DFT-r2SCAN predicts that orthorhombic LaBiAl2O6 (space group Cmc21) has a shear modulus of 108 GPa and a Young's modulus of 266 GPa.